Simulation summary

| crystal | space group | system | method | remark | result |
|---|---|---|---|---|---|
| AbbA–BccB–CbbC–BaaB-stacked 4L GaS | - | atomic planes listed from the bottom, A/B/C for anions and a/b/c for cations | optB86b-vdW | not checked against measurements | theoretical band gap 1.80 eV |
| gaseous Pt(CO)2(PMe3) | - | name: dicarbonyl(trimethylphosphine)platinum | ωB97M-V//ωB97X-D3(BJ) | - | C 2p share of the extra electron's orbital in the relaxed anion 53 %; O 2p share of the extra electron's orbital in the relaxed anion 18 %; P 3p share of the extra electron's orbital in the relaxed anion 7 %; share of the extra electron's orbital in the relaxed anion that lies outside the free atoms' occupied shells 19 %; root-mean-square radius of the extra electron's orbital in the relaxed anion 2.6 Å |
| SrZrO3 perovskite with 2 N on O sites and 1 oxygen vacancy per 8 f.u. | - | lowest-energy config. found, stress = 0, SG P1, pseudocubic a ≤ b ≤ c | PBEsol on r2SCAN+rVV10 geometries | this method missed its lab check | optical permittivity along a 4.74; optical permittivity along b 4.92; optical permittivity along c 5.02 |
| β-Si3N4(0001) terminated with 6.0 NH2 and 6.0 NH groups per nm² | - | reaction N-H* + SiH3(NsBu2) → N-SiH3* + HNsBu2 (first ligand exchange; NsBu2 = di-sec-butylamido), 1.50 nm² supercell | HSE06-D3(BJ)//r2SCAN+rVV10 with a ωB97M-V cluster correction | not checked against measurements | adsorption energy before reaction (negative if bound) -0.70 eV; reaction energy (from the separated reactants to the separated products) -0.48 eV; reaction energy (from the separated reactants to the adsorbed products, before desorption) -0.73 eV; desorption energy of the gaseous product 0.25 eV |
| amorphous HfO2 film on amorphous InGaZnO4 | - | Hf atom (bonded to 6 O at 1.98 to 2.34 Å; 2.3 Å from the defect's centre; 0.8 Å into the amorphous HfO2 from the interface) at an O vacancy (charge 0; 1.9 Å into the amorphous HfO2 from the interface) in a stack | r2SCAN ΔSCF on HSE06 geometries | atoms' shifts narrowly missed their lab check; one small model of the interface; includes a wider rearrangement of the stack; atoms move off their sites; the carrier is trapped on other atoms nearby; the frozen core made Hf's shifts 21% too large in test molecules | core-level Hf 4f binding-energy shift (relative to the same atom without the defect) -0.21 eV |
| rutile SnO2 | P4_2/mnm, #136 | aluminum-nitrogen pair (Al_Sn–N_O), charge -1, spin 1/2, about C2v symmetry, nucleus: O with 3 Sn at 2.04 to 2.09 Å, 2.74 Å from the atom with the most spin | HSE06 | - | principal ¹⁷O hyperfine value (smallest in size) 5.07 MHz; principal ¹⁷O hyperfine value (middle in size) 7.93 MHz; principal ¹⁷O hyperfine value (largest in size) 8.59 MHz; core-polarization part of the isotropic ¹⁷O hyperfine coupling -0.05 MHz |
| Si3H8 adsorbed at 1.8 C6H6 nm⁻² precoverage on the Si-terminated tetragonal MoSi2(112) surface | - | surface cell area 1.65 nm² | rev-vdW-DF2 | this method missed its lab check on clean surfaces; the clean surface's cell may differ in width | change in adsorption energy from the clean surface (positive if weaker) -0.14 eV |
| La-doped polar orthorhombic Hf0.5Zr0.5O2 (Pca2₁) with La on 12.5% of cation sites and charge-compensating vacancies on 3.12% of O sites | - | (111) film under +2% biaxial strain, one quasirandom Hf14Zr14La4O62 supercell, lowest of the unconstrained polarization-reversal paths found, 32 f.u. reversed | r2SCAN+rVV10 | the polar phase is strongly distorted; the saddle is unconfirmed | volume per cation site (at the transition state) 35.68 Å³; theoretical band gap (at the transition state) 4.01 eV |
| m-ZrO2 | - | zinc dopant on a zirconium site, total magnetic moment 1 μB for q = -1 and 0 μB for q = -2 | DD-r2SCAN | one charge is never the lowest (negative U); such values missed their lab check | vertical emission energy if radiative (electron capture at charge -1) 3.05 eV; vertical photoionization energy (electron release from charge -2) 5.68 eV |
| ZnO | - | sulfur-vacancy pair (S_O–v_O), total magnetic moment 1 μB for q = +1 and 0 μB for q = 0 | HISS | one charge is never the lowest (negative U); such barriers missed their lab check, and real ones can be far lower | classical capture barrier from the configuration-coordinate curves (electron capture at charge +1) 0.01 eV; Marcus capture barrier (electron capture at charge +1) 0.01 eV; classical capture barrier from the configuration-coordinate curves (hole capture at charge 0) 0.22 eV; Marcus capture barrier (hole capture at charge 0) 0.15 eV |
| α-cristobalite SiO2(101) with 4.9 single silanols per nm² | - | reaction O-Ru(C5H5)* + O3 → O-Ru(C5H5O3)* (oxidant's insertion; following O-H* + RuCp2 → O-Ru(C5H5)* + CpH; the grafted Ru is bonded to one O and one OH of the surface), 1.63 nm² cell | rev-vdW-DF2//r2SCAN+rVV10 | not checked against measurements; its electronic state is in doubt; the surface has already gained unpaired spins | adsorption energy before reaction (negative if bound) -0.96 eV |
| amorphous In-Ga-Zn-O (In:Ga:Zn = 2:3:1) | - | In atom (bonded to 5 O; to 6 O without the defect; 2.46 Å from the defect) at an O vacancy (charge +2; the missing O was bonded to 2 In and 2 Ga; nearest metals Ga at 2.4 Å, In at 2.5 Å, Ga at 2.6 Å, In at 2.9 Å and In at 3.6 Å) | r2SCAN | not checked against measurements; a learned potential made the glass; without the cell's charged background, about 0.2 eV higher per unit of positive charge; with the core hole its sign may differ | initial-state In 1s binding-energy shift (relative to its element's mean in the defect-free film) 0.47 eV; initial-state In 1s binding-energy shift (relative to the same atom without the defect) 0.66 eV |
| single gas-phase pair of neutral Hf and Tl atoms | - | lowest-energy state found, separate α and β spatial orbitals | scalar-relativistic ωB97M-V | unlike r2SCAN's | net number of unpaired spins (1.1 Å apart) 3; net number of unpaired spins (1.5 Å apart) 3; net number of unpaired spins (1.6 Å apart) 1 |
| WCl3Br + Cl⁻ channel of DEA to gaseous WCl4Br | - | - | CCSD(T)//ωB97X-D3(BJ) | not checked against measurements; some of this molecule's thresholds have a large triples correction | thermochemical threshold energy at 0 K -0.81 eV |
| corundum (Al2O3) | - | carbon-zinc pair (C_O–Zn_Al), lowest-energy structure taken separately for each charge | HSE06 | the supercell may bias an open shell's anisotropy; not checked against measurements | slope of the formation energy with tensile biaxial strain in the (001) plane (charge -1, Fermi level at the valence band top) -336 meV/%; slope of the formation energy with tensile strain under uniaxial stress along [100] (charge -1, Fermi level at the valence band top, minimum over orientations) -159 meV/%; slope of the formation energy with tensile strain under uniaxial stress along [100] (charge -1, Fermi level at the valence band top, maximum over orientations) -87 meV/% |
| outward H diffusion at the (111) surface of ferromagnetic Ni | - | 5 H adatoms per cell (10.5 nm⁻²), the most weakly bound one resurfacing from its preferred site at most 2.15 Å deep to its preferred surface site while the rest remain adsorbed | BEEF-vdW on rescaled rev-vdW-DF2 geometries | not checked against measurements | overall barrier (without zero-point energy) 0.22 eV |